1. gas-phase dissociation SbCl2(OEt)⁺ → SbCl(OEt)⁺ + Cl: ωB97M-V//ωB97X-D3(BJ) (remark: not checked against measurements; the ion is at best metastable) dissociation energy at 0 K 1.43 eV
2. a free-standing (011) film of 8 cation layers cut from monoclinic (P21/c) Hf0.5Zr0.5O2, Hf and Zr in alternate planes, with 1 × (O replaced by 2 F) on each face per 38 Å² cell: one-shot HSE06 on r2SCAN+rVV10 orbitals and geometries (remark: not checked against measurements; the k-mesh can miss a band edge) electron affinity (EA) from the bulk conduction band minimum, higher-vacuum-level face 3.55 eV, electron affinity from the bulk CBM at the surface with the lower vacuum level 3.52 eV
3. non-crystalline Si3N4 with 4.3 surface NH2 and 4.3 surface NH per square nanometer, reaction N-H* + HfCl4 → N-HfCl3* + HCl at a full inhibitor layer of benzotriazole (bound by benzotriazole + NH2* → C6H4N3* + NH3; 3.4 per nm²), 1.16 nm² cell: ωB97M-V//r2SCAN+rVV10 (remark: not checked against measurements; from a constrained structure, not a true saddle; its edge-sharing tetrahedra may be unusually reactive; one patch of a glass that a learned potential made; the slab has a lower form) transition-state energy relative to the separated reactants 1.09 eV, surface reaction barrier starting from the adsorbed state 1.86 eV, shift of the transition-state energy by the inhibitor, inhibited less uninhibited surface, each at its best site 2.42 eV
4. gas-phase dissociative electron attachment e⁻ + TiF(NMe2) → TiF + NMe2⁻: CCSD(T)//ωB97X-D3(BJ) (remark: not checked against measurements) thermodynamic threshold (T = 0 K) 3.28 eV
5. H2 adsorbed on the Ru(0001) surface with 2.5 preadsorbed EtCp ligands per nm², 1.59 nm² cell: rev-vdW-DF2 (remark: this method missed its lab check on clean surfaces; an adsorbed state may be short-lived; only a state on top of the layer, and a chemisorbed one may have been missed) E_ad (negative = bound) -0.11 eV
6. face-centered cubic Au, Au vacancy, in the lowest form on its migration path: RPBE (remark: the same calculation in PBEsol missed its lab check) elastic dipole P, with P_ij = P δ_ij (positive for expansion of the host) -5.8 eV
7. one Xe atom on free-standing monolayer h-BN with a ten-atom hole (two fused rings) whose 8 rim atoms each carry one H, the relaxed defect's two sides differ, and one is called the upper: rev-vdW-DF2 on r2SCAN+rVV10 geometries (remark: r2SCAN+rVV10 missed its lab check on the few such cases measured; partly strain, at r2SCAN+rVV10's lattice constant) energy of the penetration transition state with respect to the free gas 0.47 eV, barrier to pass through the sheet from its physisorption well on the upper side 0.62 eV
8. In_Ir in IrSi(011) (Si-terminated, site depth 3.5 Å), axes b < a < c: RPBE on rescaled rev-vdW-DF2 geometries (remark: the same calculation in rev-vdW-DF2 missed its lab check on pure metals; a whole plane shifted sideways, so it may depend on the slab's size) ΔE_sub (In from InH3(g) − 3/2 H2(g), Ir to Ir(s)) 0.14 eV
9. gaseous bis(tert-butylamino)silane (SiH2(NHtBu)2), Si atom (bonded to 2 H and 2 N), isolated molecule: PBEsol ΔSCF on r2SCAN+rVV10 geometries E_B(Si 2p3/2) (E_vac = 0, calibrated to one experimental line) 106.21 eV, Si 2p3/2 binding energy shift relative to Si bonded to 4 H in gas-phase SiH4 -0.89 eV
10. amorphous SiO2 of ordinary density, built by bond switching, reaction Si-O + H2O → Si-OH + H-O of one molecule with one Si-O bond, at one 1.61 Å bond picked as typical, with the attacked Si bonded to 4 O, and the leaving O to 2 Si at an angle of 166° to the bond: r2SCAN+rVV10 (remark: this method missed its lab check on reaction energies; the glass is a bond-switching model; other bonds change too; the attacked bond doesn't fully break) energy change on reaction, starting from the free gas and the gas-free glass (negative when favoured) 0.36 eV
11. Si3H8(a) → SiH3SiH2SiH2(a) + H(a) on the Si-terminated (112) face of the tetragonal polymorph of MoSi2: harmonic transition-state theory on r2SCAN+rVV10//rev-vdW-DF2 (remark: the same calculation in rev-vdW-DF2 missed its lab check on barriers) log10 of the forward rate coefficient in s⁻¹ at 200 °C 9.0, log10 of the forward rate coefficient in s⁻¹ at 300 °C 9.4, log10 of the forward rate coefficient in s⁻¹ at 400 °C 9.8, log10 of the reverse rate coefficient in s⁻¹ per surface site at 300 °C, for unit coverages of the reacting species -1.3, log10 γ at 300 °C, γ = reaction probability per gas-surface collision -2.7
12. SiC (F-43m), recoiling C atom, bonded to 4 Si, 184-atom cell at 0 K, kicked about 3° off [100], 52° from pointing at a bonded neighbour, on a line that passes 0.2 Å from the C atom 4.3 Å ahead: r2SCAN molecular dynamics (remark: not checked against measurements) displacement threshold T_d for residual damage of any type 18.0 eV, E_d (Frenkel defect, not necessarily of the primary knock-on atom) 18.0 eV
13. clean Si(001)-2×1, band of the antisymmetric Si-H stretch of SiH2 bonded to Si (one mode per cell) at the reacting site after the step Si2H6(g) → Si2H5* + H* (at the two atoms of one dimer (bare Si and bare Si)), 2.4 nm² cell: rev-vdW-DF2 (remark: the product may have lower forms) mean bond distance of the stretching bonds 1.496 Å
14. the gas-phase dissociative electron attachment e⁻ + ZnCl(OiPr) → ZnCl⁻ + OiPr: CCSD(T)//ωB97X-D3(BJ) (remark: not checked against measurements) thermodynamic threshold (T = 0 K) 1.72 eV
15. a-InZnO (In:Zn = 5:1), In atom (neighbours O at 2.01, 2.07 and 2.17 Å; nearest metal Zn at 3.36 Å; 1.79 Å from the defect) with the most spin in its sphere at an O vacancy (charge +1; the missing O was bonded to 3 In; nearest metals In at 1.8 Å, In at 2.0 Å, In at 2.2 Å, In at 3.6 Å and In at 3.6 Å): r²SCAN (remark: a learned potential made the glass; this form is never the stable one in HSE06) s-like net spin within the atom's PAW radius 0.084 electrons, p spin population ρ_p inside the atom's PAW sphere 0.082 electrons, d spin density integrated over the atom's PAW sphere 0.003 electrons
16. a-In–Ga–Zn–O with cation ratio In:Ga:Zn = 4:2:3, O atom (bonded to 2 Ga and 2 Zn; 2.84 Å from the defect) at an O vacancy (charge +2; the missing O was bonded to 2 In and 2 Zn; nearest metals Zn at 2.3 Å, In at 2.5 Å, Zn at 2.6 Å, In at 3.1 Å and In at 3.3 Å): r²SCAN (remark: such values missed their lab check; a learned potential made the glass) ¹⁷O quadrupole coupling constant (C_Q) 3.26 MHz, η_Q 0.31